First-principles data

Within DFT (PBE), a sheet of TaWO4 (remark: doubtful) is found to have a density of states within about 0.2 eV of the Fermi energy of 0.283 states/eV per atom.